{"compound": "Cu2TlAlSe3S", "space_group": "P1, No. 1", "method": "HSEsol", "theoretical energy gap [eV]": 0.96}
{"compound": "ScZn3AlO6", "space_group": "R3m", "method": "HSE06", "theoretical energy gap [eV]": 3.90}